Computed values

orthorhombic EuB₂O₄ in Pbcn was studied in r2SCAN, where its stiffness matrix element C11 equals 185 GPa, its stiffness matrix element C12 equals 69.4 GPa, its stiffness matrix element C13 equals 59.3 GPa, its stiffness matrix element C22 equals 264 GPa, its stiffness matrix element C23 equals 30.3 GPa and its stiffness matrix element C33 equals 66.3 GPa. Within r2SCAN, Dy2Tl in Pmmn (remark: 4f levels left out) is found to have a calculated band gap including spin-orbit coupling of 0.00 eV. orthorhombic LaY₂Ru in Cmcm was studied in r2SCAN, where its resistivity–mean free path product along the worst axis equals 27.8 ×10⁻¹⁶ Ω m² and its transport spin polarisation equals 5 %. rhombohedral Sc(OH)₃ in R3̄ was studied in HSE06, where its calculated E_g^dir equals 7.22 eV and its calculated band gap including spin-orbit coupling equals 7.16 eV.